Simulation summary

compound & space group & case & theory & remark & result \\
\hline
silanol-terminated SiO2(101) in the α-cristobalite structure, αOH = 4.9 OH/nm² (single silanols only) & - & reaction O-MoCl4* + SiH4 → O-MoHCl3* + SiH3Cl (ligand swap with a co-reactant; following O-H* + MoCl5 → O-MoCl4* + HCl; the grafted Mo is bonded to one O of the surface), 1.63 nm² cell & r²SCAN+rVV10 & not checked against measurements & activation energy from the adsorbed state 0.60 eV; saddle-point energy relative to the separated reactants 0.43 eV; Ea,rev (from adsorbed products) 0.78 eV; overall activation energy, largest rise from any state to a later one, with desorption included 0.60 eV \\
reduced-density amorphous InGaZnO4 (ρ = 4.75 g cm⁻³) & - & H atom (neighbours In at 1.86 Å (which has 4 O), Zn at 1.87 Å (3 O), In at 2.27 Å (6 O); nearest O at 2.41 and 2.47 Å) at interstitial H (charge -1; as H on metal; nearest metals In at 1.9 Å, Zn at 1.9 Å, In at 2.3 Å, Ga at 3.1 Å and In at 3.3 Å) & LAK on r²SCAN geometries & such values missed their lab check, which had only other elements; a learned potential made the glass; usually not the lowest form at this charge; includes a lasting rearrangement of the glass & ²H quadrupolar coupling constant (C_Q) 0.034 MHz; electric field gradient asymmetry parameter 0.68 \\
Ru & P63/mmc & off-center N on Ru's site & r²SCAN & - & ΔV_rel, 216-site supercell -0.2 Å3; d_min(defect–Ru) 1.93 Å; off-center displacement of the N defect atom 1.04 Å; QTAIM charge of the N defect atom -0.93 e \\
diamond cubic Si & Fd-3m & interstitial Ge, charge +1, spin 1/2, about C3v symmetry, nucleus: Si with 4 Si at 2.34 to 2.49 Å and 1 Ge at 2.46 Å, 2.46 Å from the atom with the most spin, mean of 3 alike & HSE & this charge is never the stable one; probably depends on the cell's size; the isotropic part lacks core polarization & ²⁹Si A-tensor principal component of least magnitude -29.5 MHz; intermediate-magnitude principal value of the ²⁹Si hyperfine tensor -30.1 MHz; largest-magnitude principal component of A(²⁹Si) -37.6 MHz \\
Ti(OEt)4 adsorbed on hydroxylated α-Al2O3(0001), with 15.3 bridging OH per nm² & - & coverage 0.73 per nm², intact & r²SCAN+rVV10 & - & sum of the net atomic Bader charges over the adsorbate -0.01 e; adsorption-induced vacuum level shift -0.44 eV \\
monoclinic hafnium oxide & - & N_i migration, path: the lowest for long-range travel within one plane, charge +3 & HSE & not checked against measurements & minimum eigenvalue of ΔPij = Pij(saddle) − ⟨Pij(ground state)⟩, averaged over orientations, P being the elastic dipole tensor (positive for expansion) 1.4 eV; intermediate principal component of the activation elastic dipole, saddle point minus orientation-averaged ground state (positive if it expands the crystal) 5.4 eV; max. principal value of the migration dipole tensor, transition state minus orientational average of the ground state (> 0 for expansion) 14.7 eV \\